Compound  Space group  Method  Remark  Magnetic moment [μB per atom]
RhIrSi2  P21/m  DFT (r2SCAN)  the magnetic order is undecided  0.03
Li2NiSi2  I41/amd  DFT (r2SCAN)  -  0.00
CsClF  I4/mmm  r2SCAN+rVV10  -  0.00
Lu2BiO2  I4/mmm  r2SCAN+rVV10  -  0.00